Task: estimate the HSE06 hybrid DFT result for Ti4SnSiN2 in P-6m2.
Answer: minimum optical phonon frequency ω_min at the Γ point (imaginary modes negative) 86.60 cm^-1

Q: What does SevenNet-0 (machine-learned potential) give for cubic Ni7Nb in Fm-3m?
A: The minimum optical phonon frequency ω_min at the Γ point (imaginary modes negative) is 95.98 cm^-1.